GdNb2O6 (P-1, triclinic) by r²SCAN → calculated minimum direct energy gap 0.40 eV
SrCuTeF (P4/nmm, tetragonal) by GW (G0W0@r2SCAN) → calculated minimum direct energy gap 2.92 eV, calculated band gap including spin-orbit coupling 2.76 eV, calculated spin-orbit-corrected direct band-gap energy 2.76 eV
Ag2O3 (Fdd2) by GW (G0W0@r2SCAN) → calculated minimum direct energy gap 1.24 eV, calculated band gap including spin-orbit coupling 1.17 eV, calculated spin-orbit-corrected direct band-gap energy 1.23 eV
Cu2CdGeTe2Se2 (C2, monoclinic) by GW (G0W0@HSE06) → calculated minimum direct energy gap 1.00 eV, calculated band gap including spin-orbit coupling 0.95 eV, calculated spin-orbit-corrected direct band-gap energy 0.95 eV
Cu3AsO6 (C2/c) by HSE → calculated minimum direct energy gap 1.45 eV
Rb8I3Br4 (C2/m, monoclinic) by HSE → calculated minimum direct energy gap 0.74 eV, calculated band gap including spin-orbit coupling 0.49 eV
BaTaNiS3 (P2_1/m, monoclinic) by r²SCAN → calculated minimum direct energy gap 0.31 eV, calculated band gap including spin-orbit coupling 0.21 eV
delafossite CuFeO2 (R-3m) by r2SCAN0 → calculated minimum direct energy gap 2.98 eV